Al2PtYZn in I4mm, #107
functional: PET-MAD-S 1.6 (machine-learned potential)
remark: without LO-TO splitting
highest-frequency Γ mode without LO–TO splitting: 335 1/cm

IrN2Sr2 in I4/mmm, #139
functional: DFT (PBEsol)
remark: without LO-TO splitting
highest-frequency Γ mode without LO–TO splitting: 836 1/cm

Ag2SiTe3 in Cc
functional: DFT (PBEsol)
remark: without LO-TO splitting
highest-frequency Γ mode without LO–TO splitting: 360 1/cm

Br6CsGeSb in P312, #149
functional: PET-MAD-S 1.6 (machine-learned potential)
remark: without LO-TO splitting
highest-frequency Γ mode without LO–TO splitting: 190 1/cm

As2LaMg2 in P-3m1, #164
functional: PET-MAD-S 1.6 (machine-learned potential)
remark: without LO-TO splitting
highest-frequency Γ mode without LO–TO splitting: 274 1/cm

LaIrSbO6 in P312
functional: DFT (PBEsol)
remark: without LO-TO splitting
highest-frequency Γ mode without LO–TO splitting: 670 1/cm

Nb2Ru5Ti3 in P4/mmm, #123
functional: DFT (PBEsol)
remark: without LO-TO splitting
highest-frequency Γ mode without LO–TO splitting: 335 1/cm

BeCd3S2Te2 in R3m, #160
functional: DFT (PBEsol)
remark: without LO-TO splitting
highest-frequency Γ mode without LO–TO splitting: 574 1/cm

RuV7 in I4/mmm, #139
functional: DFT (PBEsol)
remark: without LO-TO splitting
highest-frequency Γ mode without LO–TO splitting: 307 1/cm

MgAg3Zn3 in P63/m
functional: DFT (PBEsol)
remark: without LO-TO splitting
highest-frequency Γ mode without LO–TO splitting: 257 1/cm

K2Li2SnTe4 in Fmm2, #42
functional: MACE-MPA-0+D3(BJ) (machine-learned potential)
remark: without LO-TO splitting
highest-frequency Γ mode without LO–TO splitting: 353 1/cm

CrN5Ti2Zr2 in I4mm, #107
functional: DFT (PBEsol)
remark: not the ground state; without LO-TO splitting
highest-frequency Γ mode without LO–TO splitting: 664 1/cm